Computed values

* TaRu₂Al (110) surface in #123, 6.5 Å thick film: r2SCAN (remark: doubtful: it includes the strain energy of another functional's geometry) surface formation energy 2.62 J/m2
* Ag in Fm-3m, (111) surface, 16.4 Å film: PET-OMAD-S (machine-learned potential) surface formation energy 0.99 J/m2 [measured: Ag (Fm-3m): mean surface energy = 1.14 J/m² (crystal-vapor)]
* tetragonal diplatinum silicide (100) surface, 7.9 Å thick film: LDA (remark: doubtful: it includes the strain energy of another functional's geometry) surface formation energy 2.02 J/m2
* trigonal tellurium (0001) surface in #152, 4.0 Å thick film: PET-OMat-S (machine-learned potential) surface formation energy 0.31 J/m2
* hcp Tc in P63/mmc, (10-10) surface, 14.1 Å film: rev-vdW-DF2 (remark: doubtful: it includes the strain energy of another functional's geometry) surface formation energy 2.90 J/m2
* niobium phosphide (11-20) surface in #187, 11.5 Å thick film: PBEsol surface formation energy 2.63 J/m2
* PtPd in I41/amd, (110) surface, 9.8 Å film: EAM (force field) surface formation energy 2.20 J/m2
* Ti4CN3 in R-3m, (11-20) surface, 7.5 Å film: PBE surface formation energy 2.88 J/m2
* SnO2 in P3221, (0001) surface, 10.6 Å film: r2SCAN+rVV10 (remark: doubtful: it includes the strain energy of another functional's geometry) surface formation energy 0.56 J/m2
* α-HAlO₂ (010) surface, 5.7 Å thick film: PBEsol surface formation energy 1.56 J/m2 [measured: HAlO2 (boehmite, Cmcm): mean surface energy = 0.5 J/m² (surface enthalpy)]
* zinc-blende scandium nitride (110) surface, 5.1 Å thick film: PBEsol surface formation energy 1.69 J/m2
* titanium monoselenide (10-10) surface in #194, 11.6 Å thick film: PBEsol surface formation energy 1.08 J/m2
* cadmium antimonide (001) surface in #61, 8.5 Å thick film: LDA (remark: doubtful: it includes the strain energy of another functional's geometry) surface formation energy 0.41 J/m2
* NaBiS2 in R-3m, (11-20) surface, 4.0 Å film: LDA surface formation energy 0.44 J/m2
* TiSi2-type titanium digermanide (001) surface, 8.8 Å thick film: PET-OMAD-S (machine-learned potential) surface formation energy 1.62 J/m2
* HCdOCl in P63mc, (11-20) surface, 5.5 Å film: r2SCAN+rVV10 (remark: doubtful: it includes the strain energy of another functional's geometry) surface formation energy 0.64 J/m2